Simulation summary

Crystal, Space group, System, Functional, Remark, Result
PbO2, Pnma, "Ga substituting for Pb, 1 in 8", r2SCAN+SOC, -, density of states within about 0.4 eV of the Fermi energy 0.712 states/eV per atom
ZrPtSe2Te2, P3m1, "neutral zirconium antisite on the platinum site (next to 3 Se and 3 Te), 36-site supercell", rev-vdW-DF2, -, density of states within about 0.4 eV of the Fermi energy 0.364 states/eV per atom
PdAgF6, P-1, "oxygen substitutional on fluorine (site 1 of 6), site fraction 1/36", DFT (PBEsol), "doubtful: the average over energy may be far from the value at the Fermi level itself, and can even change the other way", density of states within about 0.4 eV of the Fermi energy 0.561 states/eV per atom
ScTa3Nb5, Imm2, -, HSE06 hybrid DFT, -, density of states within about 0.4 eV of the Fermi energy 1.069 states/eV per atom; enthalpy of mixing ΔH_mix from the I4/mmm end members ScNb8 and ScTa8 1.826 meV per atom
PtAl5, I4/mcm, -, DFT (PBEsol), -, density of states within about 0.4 eV of the Fermi energy 0.244 states/eV per atom
Zr3TiAs4, P3m1, -, SG4, -, density of states within about 0.4 eV of the Fermi energy 0.376 states/eV per atom
Ca2LaSe3, P-3m1, "bromine substitutional on selenium (next to 3 Ca and 3 La), site fraction 1/12", AM05, -, density of states within about 0.4 eV of the Fermi energy 0.312 states/eV per atom
Nb4VC2N3, P3m1, -, r2SCAN meta-GGA, -, density of states within about 0.4 eV of the Fermi energy 0.480 states/eV per atom
Hf5Cu3, P4/mmm, -, r2SCAN meta-GGA, -, density of states within about 0.4 eV of the Fermi energy 0.755 states/eV per atom
TaSnS3Se, P3m1, -, OFR2, doubtful, density of states within about 0.4 eV of the Fermi energy 0.296 states/eV per atom
In5SnSe6, Cm, dopants far apart, r2SCAN+SOC, "doubtful: the average over energy may be far from the value at the Fermi level itself, and can even change the other way", density of states within about 0.4 eV of the Fermi energy 0.145 states/eV per atom
Ta4Cr3, P6/mmm, "neutral tantalum monovacancy (14-fold site), 28-site supercell", SCAN, -, density of states within about 0.4 eV of the Fermi energy 0.853 states/eV per atom